Calculated properties

One CO2 molecule in GeS2 (amorphous) (at one cell's bottleneck, centred 2.67 Å from the nearest atom of the undisturbed glass, closest contact C to S 2.88 Å, at the transition state) was studied in r2SCAN+rVV10 (remark: a learned potential made the glass), where its 7th largest harmonic wavenumber of the guest species with the host immobilized equals 110 1/cm and its 8th largest harmonic wavenumber of the guest species with the host immobilized equals 100 1/cm.

One N2 molecule in WO3 (amorphous) (at one cell's lowest site, centred 2.98 Å from the nearest atom of the undisturbed glass, closest contact N to O 2.84 Å, at rest) was studied in r2SCAN+rVV10 (remark: a learned potential made the glass; its cells are open ones, with large voids), where its ω_harm of the guest (highest mode, fixed host) equals 2500 1/cm, its ω_harm of the guest (2nd highest mode, fixed host) equals 200 1/cm, its 3rd highest harmonic vibrational wavenumber of the guest in the rigid glass equals 110 1/cm, its 4th largest harmonic wavenumber of the guest species with the host immobilized equals 90 1/cm, its 5th largest harmonic wavenumber of the guest species with the host immobilized equals 70 1/cm and its 6th largest harmonic wavenumber of the guest species with the host immobilized equals 30 1/cm.

Within r2SCAN+rVV10, one triplet O2 molecule in GeO2 (amorphous) (at one cell's bottleneck, in a ring of 7 Ge and 7 O atoms, centred 2.33 Å from the nearest atom of the undisturbed glass, closest contact O to O 2.65 Å, at the transition state) (remark: a learned potential made the glass; the search can miss sites where the gas takes an electron or reacts) is found to have an ω_harm of the guest (highest mode, fixed host) of 1620 1/cm, an ω_harm of the guest (2nd highest mode, fixed host) of 220 1/cm, a 3rd highest harmonic vibrational wavenumber of the guest in the rigid glass of 200 1/cm, a 4th largest harmonic wavenumber of the guest species with the host immobilized of 150 1/cm and a 5th largest harmonic wavenumber of the guest species with the host immobilized of 100 1/cm.

One N2 molecule in Al3O3N (amorphous) (at one cell's lowest site, centred 1.58 Å from the nearest atom of the undisturbed glass, closest contact N to Al 2.13 Å, at rest) was studied in r2SCAN+rVV10 (remark: a learned potential made the glass; bonds of the glass change; for the intact gas, which may also react with the glass), where its ω_harm of the guest (highest mode, fixed host) equals 2460 1/cm, its ω_harm of the guest (2nd highest mode, fixed host) equals 370 1/cm, its 3rd highest harmonic vibrational wavenumber of the guest in the rigid glass equals 310 1/cm, its 4th largest harmonic wavenumber of the guest species with the host immobilized equals 270 1/cm, its 5th largest harmonic wavenumber of the guest species with the host immobilized equals 230 1/cm and its 6th largest harmonic wavenumber of the guest species with the host immobilized equals 170 1/cm.

Within r2SCAN+rVV10, one Ar atom in CaMgSi2O6 (amorphous) (at one cell's bottleneck, in a ring of 2 Mg, 4 Si and 6 O atoms, centred 1.27 Å from the nearest atom of the undisturbed glass, closest contact Ar to O 2.69 Å, at the transition state) (remark: a learned potential made the glass; bonds of the glass change; the top is approximate, as no saddle converged) is found to have an ω_harm of the guest (highest mode, fixed host) of 250 1/cm and an ω_harm of the guest (2nd highest mode, fixed host) of 160 1/cm.

Within r2SCAN+rVV10, one Ar atom in ZrSiO4 (amorphous) (at one cell's lowest site, centred 1.95 Å from the nearest atom of the undisturbed glass, closest contact Ar to O 2.77 Å, at rest) (remark: a learned potential made the glass; bonds of the glass change) is found to have an ω_harm of the guest (highest mode, fixed host) of 160 1/cm, an ω_harm of the guest (2nd highest mode, fixed host) of 100 1/cm and a 3rd highest harmonic vibrational wavenumber of the guest in the rigid glass of 70 1/cm.

One HF molecule in bond-switch-generated a-SiO2 of normal density (at one cell's bottleneck, in a ring of 8 Si and 8 O atoms, centred 2.02 Å from the nearest atom of the undisturbed glass, closest contact H to O 1.50 Å, at the transition state) was studied in r2SCAN+rVV10 (remark: the glass is a bond-switching model), where its ω_harm of the guest (highest mode, fixed host) equals 3440 1/cm, its ω_harm of the guest (2nd highest mode, fixed host) equals 890 1/cm, its 3rd highest harmonic vibrational wavenumber of the guest in the rigid glass equals 670 1/cm, its 4th largest harmonic wavenumber of the guest species with the host immobilized equals 340 1/cm and its 5th largest harmonic wavenumber of the guest species with the host immobilized equals 150 1/cm.

One triplet O2 molecule in TiSi2O6 (amorphous) (at one cell's lowest site, centred 2.61 Å from the nearest atom of the undisturbed glass, closest contact O to Ti 2.57 Å, at rest) was studied in r2SCAN+rVV10 (remark: a learned potential made the glass; the search can miss sites where the gas takes an electron or reacts), where its ω_harm of the guest (highest mode, fixed host) equals 1620 1/cm, its ω_harm of the guest (2nd highest mode, fixed host) equals 180 1/cm, its 3rd highest harmonic vibrational wavenumber of the guest in the rigid glass equals 170 1/cm, its 4th largest harmonic wavenumber of the guest species with the host immobilized equals 160 1/cm, its 5th largest harmonic wavenumber of the guest species with the host immobilized equals 100 1/cm and its 6th largest harmonic wavenumber of the guest species with the host immobilized equals 80 1/cm.

One H2O molecule in amorphous Y2Si2O7 (at one cell's lowest site, centred 2.35 Å from the nearest atom of the undisturbed glass, closest contact H to O 1.63 Å, at rest) was studied in r2SCAN+rVV10 (remark: a learned potential made the glass; for the intact gas, which may also react with the glass), where its ω_harm of the guest (highest mode, fixed host) equals 3360 1/cm, its ω_harm of the guest (2nd highest mode, fixed host) equals 2880 1/cm, its 3rd highest harmonic vibrational wavenumber of the guest in the rigid glass equals 1640 1/cm, its 4th largest harmonic wavenumber of the guest species with the host immobilized equals 1010 1/cm, its 5th largest harmonic wavenumber of the guest species with the host immobilized equals 920 1/cm and its 6th largest harmonic wavenumber of the guest species with the host immobilized equals 710 1/cm.

One NO molecule in amorphous SiOCN with 11% H (modelled as Si40O40N18C10H14) (at one cell's bottleneck, in a ring of 8 Si, 2 C, 1 N and 5 O atoms, centred 1.96 Å from the nearest atom of the undisturbed glass, closest contact N to H 2.33 Å, at the transition state) was studied in r2SCAN+rVV10 (remark: the glass is a bond-switching model; the search can miss sites where the gas takes an electron or reacts), where its ω_harm of the guest (highest mode, fixed host) equals 1920 1/cm, its ω_harm of the guest (2nd highest mode, fixed host) equals 280 1/cm, its 3rd highest harmonic vibrational wavenumber of the guest in the rigid glass equals 240 1/cm, its 4th largest harmonic wavenumber of the guest species with the host immobilized equals 220 1/cm and its 5th largest harmonic wavenumber of the guest species with the host immobilized equals 130 1/cm.

One He atom in Hf2Si2O5N2 (amorphous) (at one cell's bottleneck, in a ring of 3 Hf, 2 Si, 2 N and 3 O atoms, centred 1.93 Å from the nearest atom of the undisturbed glass, closest contact He to O 2.08 Å, at the transition state) was studied in r2SCAN+rVV10 (remark: a learned potential made the glass), where its ω_harm of the guest (highest mode, fixed host) equals 620 1/cm and its ω_harm of the guest (2nd highest mode, fixed host) equals 410 1/cm.

One NH3 molecule in SiN:H (Si-rich, amorphous, H content 13 at.%, model Si52N56H16) (at one cell's lowest site, centred 2.31 Å from the nearest atom of the undisturbed glass, closest contact N to Si 1.99 Å, at rest) was studied in r2SCAN+rVV10 (remark: the glass is a bond-switching model; for the intact gas, which may also react with the glass), where its 7th largest harmonic wavenumber of the guest species with the host immobilized equals 810 1/cm, its 8th largest harmonic wavenumber of the guest species with the host immobilized equals 750 1/cm, its 9th largest harmonic wavenumber of the guest species with the host immobilized equals 370 1/cm, its 10th largest harmonic wavenumber of the guest species with the host immobilized equals 340 1/cm, its 11th largest harmonic wavenumber of the guest species with the host immobilized equals 290 1/cm and its 12th largest harmonic wavenumber of the guest species with the host immobilized equals 190 1/cm.

One triplet O2 molecule in amorphous SiO_x network with stoichiometry x = 1.75 (represented by Si40O70) (at one cell's bottleneck, in a ring of 8 Si and 8 O atoms, centred 2.3 Å from the nearest atom of the undisturbed glass, closest contact O to O 2.65 Å, at the transition state) was studied in r2SCAN+rVV10 (remark: the glass is a bond-switching model; the search can miss sites where the gas takes an electron or reacts), where its ω_harm of the guest (highest mode, fixed host) equals 1640 1/cm, its ω_harm of the guest (2nd highest mode, fixed host) equals 210 1/cm, its 3rd highest harmonic vibrational wavenumber of the guest in the rigid glass equals 190 1/cm, its 4th largest harmonic wavenumber of the guest species with the host immobilized equals 140 1/cm and its 5th largest harmonic wavenumber of the guest species with the host immobilized equals 80 1/cm.

Within r2SCAN+rVV10, one NH3 molecule in amorphous SiO_x network with stoichiometry x = 1.5 (represented by Si44O66) (at one cell's lowest site, centred 2.34 Å from the nearest atom of the undisturbed glass, closest contact N to Si 2.04 Å, at rest) (remark: the glass is a bond-switching model) is found to have a 7th largest harmonic wavenumber of the guest species with the host immobilized of 770 1/cm, a 8th largest harmonic wavenumber of the guest species with the host immobilized of 730 1/cm, a 9th largest harmonic wavenumber of the guest species with the host immobilized of 380 1/cm, a 10th largest harmonic wavenumber of the guest species with the host immobilized of 280 1/cm, a 11th largest harmonic wavenumber of the guest species with the host immobilized of 210 1/cm and a 12th largest harmonic wavenumber of the guest species with the host immobilized of 180 1/cm.

One NH3 molecule in borosilicate glass with an atomic ratio B:Si = 4:15 (modeled as Si30B8O72) (at one cell's bottleneck, in a ring of 7 Si, 1 B and 8 O atoms, centred 2.19 Å from the nearest atom of the undisturbed glass, closest contact H to O 2.04 Å, at the transition state) was studied in r2SCAN+rVV10 (remark: the glass is a bond-switching model; a lower path may be missing), where its 7th largest harmonic wavenumber of the guest species with the host immobilized equals 570 1/cm, its 8th largest harmonic wavenumber of the guest species with the host immobilized equals 530 1/cm, its 9th largest harmonic wavenumber of the guest species with the host immobilized equals 430 1/cm, its 10th largest harmonic wavenumber of the guest species with the host immobilized equals 300 1/cm and its 11th largest harmonic wavenumber of the guest species with the host immobilized equals 230 1/cm.

Within r2SCAN+rVV10, one triplet O2 molecule in Ga2O3 (amorphous) (at one cell's lowest site, centred 2.08 Å from the nearest atom of the undisturbed glass, closest contact O to O 2.57 Å, at rest) (remark: a learned potential made the glass; the search can miss sites where the gas takes an electron or reacts) is found to have an ω_harm of the guest (highest mode, fixed host) of 1610 1/cm, an ω_harm of the guest (2nd highest mode, fixed host) of 260 1/cm, a 3rd highest harmonic vibrational wavenumber of the guest in the rigid glass of 240 1/cm, a 4th largest harmonic wavenumber of the guest species with the host immobilized of 160 1/cm, a 5th largest harmonic wavenumber of the guest species with the host immobilized of 150 1/cm and a 6th largest harmonic wavenumber of the guest species with the host immobilized of 110 1/cm.